crystal  symmetry  system  theory  remark  effective mass of electrons [m₀]
Zn4InGaO7  P63/mmc  -1.2% biaxial strain in the (0001) plane  r2SCAN  -  0.20
GaO3Y  P63/mmc  -  LDA  -  0.35
ordered Sn1.5Ge0.5SiN4  Pm  +0.75% uniaxial deformation along [010]  optB88-vdW  -  0.23
ordered Cd0.75Mg0.25S0.5Se0.5  Cmm2  -  PBEsol+D3(BJ)  -  0.12
ZnSiN2  R-3m  +1.8% shear strain between [0001] and [11-20]  PBEsol  -  0.40
Ga3Al5As8  P3m1  +1.2% biaxial strain in the (11-20) plane  PBE  -  0.06
CdN2RbY  P222  -  PBEsol  -  0.29
OsSSb  P21/c  uniaxial [100] strain of +4.5%, laterally clamped  PBEsol  -  0.67
LaNaO6Sn2  I-42m  -  PBEsol  -  0.31
O9Pb3TiZr2  Cmmm  under an applied pressure of 6 GPa  r2SCAN+rVV10  -  0.81
ordered Na0.5Li0.5Ta0.5Nb0.5O3  C2  -  LDA  doubtful  2.94
InMn2NaTe4  I-42m  -  PBE  -  0.93
ordered Mg0.5Zn0.5Se  R3m  -  PBE  -  0.13
HfZr2TiO8  Cmm2  -1.5% biaxial strain in the (001) plane  PBEsol  doubtful  1.28
ordered GaP0.6As0.4  R3m  (0001) biaxial strain, ε = +2.4%  PW91  -  0.05
AlGaInP3  P3m1  -  WC  -  0.12